First-principles data

formula & space group & case & functional & compression modulus [GPa] \\
\hline
BiGaCl6 & R-3 & - & PET-OMat-S+D3(BJ) (machine-learned potential) & 31 \\
RbGaAsH & #186 & constrained to the RbAlAsH lattice & r2SCAN & 35 \\
B₄As₃N & #215 & - & LDA & 180 \\
BaCuSn₂ & #63 & - & PBEsol & 54 \\
BaSrO₄ & #12 & - & PBEsol+D3(BJ) & 65 \\
Zr₃Ga₃Al₂ & #47 & - & PBEsol & 108 \\
SrAu₂ & #191 & - & vdW-DF & 51 \\
GaAl₄As₅ & #119 & - & PET-OMAD-S (machine-learned potential) & 67 \\